## Sn₃GeSSe₇ (Cm, monoclinic), Te dopant on a Se site (Te_Se) (site 6 of 7), 1 in every 21 substituted
r2SCAN+D3(BJ) results
length of lattice vector a: 14.02 Å
b: 3.762 Å
unit-cell edge length c: 13.02 Å
average distance from the impurity site to the 3 nearest atoms: 2.878 Å
per-atom volume change ΔV/V0: 1.349 %

## BaCu₂P₂ (Cmme, orthorhombic)
DFT (r2SCAN) results
length of lattice vector a: 6.067 Å
b: 6.070 Å
unit-cell edge length c: 9.913 Å